{"formula": "cubic InP", "sg": "F-43m, No. 216", "case": "H interstitial paired with the P vacancy (H(i)–V(P)), charge +1, spin 1/2, about Cs symmetry, nucleus: H with 2 In at 2.03 Å, part of the defect, 3.34 Å from the atom with the most spin", "xc": "hybrid DFT (HSE06)", "remark": "this charge is never the stable one", "eigenvalue of A(¹H) closest to zero [MHz]": 44.6, "¹H A-tensor principal component of second-largest magnitude [MHz]": 45.1, "strongest principal component of the ¹H hyperfine interaction [MHz]": 52.6}